{"formula": "Co4 Mn1 Y1", "sg": "P63mc", "xc": "r2SCAN", "formation enthalpy [eV atom⁻¹]": -0.1}
{"formula": "CoNi2Ga7", "sg": "I4/mmm", "case": "(112) surface, no spin", "xc": "r2SCAN", "work function Φ [eV]": 4.4}
{"formula": "Be3Si2O7", "sg": "R32", "case": "temperature: 300", "xc": "r2SCAN", "lattice thermal conductivity along the c axis at 300 K (BTE, r2SCAN) [W/m·K]": 22.40}
{"formula": "ordered Ga0.25Al0.75As", "sg": "R3m", "xc": "r2SCAN", "total magnetic moment per atom [Bohr magnetons per atom]": 0.0}
{"formula": "Cd1 Cu1 Ga1 Hg2 Te5 (010) surface", "sg": "C2221", "xc": "r2SCAN+rVV10", "ionization potential [eV]": 4.9}
{"formula": "CoAsTe", "sg": "P213", "xc": "r2SCAN", "crystallographic density Dx [g cm⁻³]": 8.08, "formation energy ΔEcp relative to the most competing phases [meV per atom]": 33, "crystal binding energy relative to isolated atoms [eV atom⁻¹]": 3.48}
{"formula": "Al2 Li2 O9 Ta2", "sg": "P-3c1", "xc": "r2SCAN", "total magnetic moment per atom [Bohr magnetons per atom]": 0.0}
{"formula": "Ag1 Hg1 Pd2", "sg": "I4/mmm", "case": "spin-orbit: if heavy", "xc": "the Boltzmann equation for a metal (on r2SCAN's electron-phonon coupling, with PBEsol's spin-orbit correction)", "intrinsic (phonon-limited) resistivity ρe-ph at T = 300 K (r²SCAN plus SOC correction, if any) [μΩ·cm]": 2.51, "phonon-limited resistivity at 300 K along the most conductive direction (r2SCAN, with any spin-orbit correction) [μΩ·cm]": 1.99, "resistivity anisotropy ρ_max/ρ_min (r2SCAN, with any spin-orbit correction)": 1.45, "electron λ_mfp (300 K, r2SCAN, any SOC correction applied) [nm]": 56.3, "Drude scattering time τ at 300 K [fs]": 50.0, "r2SCAN square-wire resistivity ρ (w = 8 nm, T = 300 K, any SOC correction included) [μΩ·cm]": 16.7}
{"formula": "C3 Ca1 N6 Na4", "sg": "Im-3m", "xc": "r2SCAN", "remark": "without LO-TO splitting", "highest-frequency Γ mode without LO–TO splitting [1/cm]": 2064}
{"formula": "Li2 N4 Zr3", "sg": "R-3m", "xc": "LDA", "dimensionless spin-fluctuation-mediated repulsion μₛ": 0.05}
{"formula": "Mg1 Tc8 Zr3", "sg": "P3m1", "xc": "r2SCAN", "total magnetic moment per atom [Bohr magnetons per atom]": 0.0}
{"formula": "Ca2 N8 Si5", "sg": "Cc", "xc": "HSE06", "calculated smallest direct gap [eV]": 4.89}
{"formula": "CoCuAl3", "sg": "Cmcm", "xc": "r2SCAN", "formation enthalpy [eV atom⁻¹]": -0.3}
{"formula": "Mo1 Nb4 P1 Si2", "sg": "I4/mcm", "xc": "r2SCAN", "crystallographic density Dx [g cm⁻³]": 7.49, "crystal binding energy relative to isolated atoms [eV atom⁻¹]": 6.20, "DOS(EF) [per eV per atom]": 0.589}
{"formula": "NdCrO4", "sg": "I41/amd", "xc": "r2SCAN+U", "remark": "4f moments left out", "total magnetic moment per atom [Bohr magnetons per atom]": 0.0}
{"formula": "BaAg6Mg2Ge4O12", "sg": "C2/m", "xc": "r2SCAN, for the best-conducting or the mean polarisation", "photon energy at which the interband ε2 reaches 1 for the best-conducting or the mean polarization [eV]": 3.62, "energy ħω_pl of the lowest plasma resonance (highest-conductivity or mean polarisation) [eV]": 2.06}